MgSn2As2, (11-20) thin film, ≈8-Å-thick layer with the outermost Sn substituted by Pb, indices in the ordered crystal's lattice basis by hybrid DFT (HSE06) → calculated VBM–CBM gap 0.4 eV
Ti2CoZn (P4/mmm, #123), substitutional gold on the zinc site (AuZn), 1 out of 8 by DFT-PBEsol → density of states within about 0.4 eV of the Fermi energy 1.093 states/eV per atom, degree of spin polarisation around EF 0.96 %, net μ_spin per cell 0.594 Bohr magnetons, max. atomic spin moment ms 0.465 Bohr magnetons
SrCa2Cu2 (Cc, #9) by DFT (LDA) → density of states within about 0.4 eV of the Fermi energy 0.620 states/eV per atom
CaMg5As4 (P-3m1, #164), substitutional aluminum on the magnesium site (AlMg) (site 1 of 3), 1 out of 35 by r2SCAN+D4 → net μ_spin per cell 1 Bohr magnetons, max. atomic spin moment ms 0.354 Bohr magnetons
Sn3Ge4 (P-1, #2), substitutional antimony on the tin site (SbSn) (site 3 of 3), 1 out of 12 by hybrid DFT (HSE06) → density of states within about 0.4 eV of the Fermi energy 0.142 states/eV per atom
AuSnInSe3 (110) (Cmcm, #63), film thickness 11.5 Å by r2SCAN+D3(BJ)-ATM → ionisation energy 5.3 eV
SiBi3O7 (P63, #173), neutral missing oxygen atom (VO) (3-fold site), 44-atom host supercell by r2SCAN+rVV10 → density of states within about 0.4 eV of the Fermi energy 0.304 states/eV per atom
SnS2 (I-42d, #122) by DFT-PBEsol → calculated largest Eg near the Fermi energy 1.747 eV, calculated gap between the highest occupied and lowest unoccupied levels 1.747 eV; vs measured: SnS2 (P-3m1): band gap = 2.2 eV (298 K, direct)
C49 TiSi2, substitutional molybdenum on the titanium site (MoTi), 10% Mo doping by DFT (r2SCAN) → unit-cell parameter a 3.516 angstrom, unit-cell edge length b 13.49 angstrom, lattice parameter c 3.571 angstrom, avg. dopant–NN distance (10 neighbors) 2.665 angstrom, change in average atomic volume -0.363 %
CdSnSb2, (110) film, about 14 Å thick, with As for the outermost Sb by hybrid DFT (HSE06) → calculated VBM–CBM gap 0.7 eV
CaLaPt4Sn2 (P-6m2, #187), substitutional antimony on the tin site (SbSn), 1 out of 8 by r2SCAN+D3(BJ)-ATM → energy of substitution 0.1 eV
Cs2Li2TiO4 (P-1, #2), neutral missing oxygen atom (VO) (site 3 of 4), 36-atom host supercell by PBEsol+U → calculated largest Eg near the Fermi energy 2.263 eV, calculated gap between the highest occupied and lowest unoccupied levels 1.538 eV
Ti6CN2O3 (P-1) by HISS → density of states within about 0.4 eV of the Fermi energy 0.306 states/eV per atom
TaIrCoAl (R3m, #160), neutral cobalt-on-iridium antisite defect (CoIr), 32-atom host supercell by hybrid DFT (HSE06) → calculated largest Eg near the Fermi energy 0.637 eV, calculated gap between the highest occupied and lowest unoccupied levels 0.637 eV, net μ_spin per cell 0.000 Bohr magnetons, max. atomic spin moment ms 1.898 Bohr magnetons
Mn2Pt5Zn (100) (Pbam, #55), film thickness 13.6 Å by DFT (r2SCAN) → workfunction 4.5 eV
SnSSe (R3m), neutral Se interstitial, 24-atom cell, from the pure elements by DFT (LDA) → defect formation enthalpy ΔHf 0.9 eV